r²SCAN predicts that the (100) facet of tetragonal In<sub>4</sub>SbSe<sub>3</sub> (No. 139) (11.8 Å film) has a ⟨d<sub>NN</sub>⟩ of 2.859 angstrom, a film thickness (nucleus to nucleus) of 9.588 angstrom and a shortest interatomic distance of 2.794 angstrom.

PBEsol gives Hf substituting for Cd in CdCN2 (R-3m) (1 in 8) a computed largest energy gap near the Fermi level of 2.065 eV and a computed highest occupied to lowest unoccupied eigenvalue gap of 0.000 eV.

LDA gives a Ba dopant on a Ca site (next to 4 As and 6 Pt) in orthorhombic CaPtAs (No. 26) (1 in 8) (remark: doubtful: it includes the strain energy of another functional's geometry) a substitution energy of 0.62 eV.

B1WC predicts that a Pb dopant on a Sn site in K2NiF4-type Ba<sub>2</sub>SnO<sub>4</sub> (1 in 5) has a computed largest energy gap near the Fermi level of 3.707 eV and a computed highest occupied to lowest unoccupied eigenvalue gap of 3.707 eV.